a-Ga-Zn-O (cation ratio Ga:Zn = 5:1), Ga atom (neighbours O at 1.85, 1.91 and 1.92 Å; nearest metal Zn at 2.86 Å; 1.63 Å from the defect) with the most spin in its sphere at an O vacancy (charge +1; the missing O was bonded to 3 Ga; nearest metals Ga at 1.6 Å, Ga at 2.7 Å, Ga at 2.8 Å, Ga at 3.1 Å and Ga at 3.4 Å) | HSE06 on r2SCAN geometries (remark: a learned potential made the glass; this form is never the stable one in HSE06) | local s spin magnetization inside the PAW sphere: 0.208 electrons | p component of the local spin magnetization in the PAW sphere: 0.137 electrons | d contribution to the atomic spin moment inside the PAW sphere: 0.001 electrons